| crystal | space group | case | functional | remark | result |
|---|---|---|---|---|---|
| Hf2CoAl8 | P4/mmm, No. 123 | Ti_Hf defect, on 1 of 8 sublattice sites | HSE06 | doubtful: it includes the strain energy of another functional's geometry | energy of substitution 0.14 eV |
| Ba2Au4AgZn3 | C222, No. 21 | K_Ba defect, on 1 of 6 sublattice sites | r²SCAN | - | near-Fermi-level density of states (DOS, window half-width ≈ 0.4 eV) 0.377 states/eV per atom |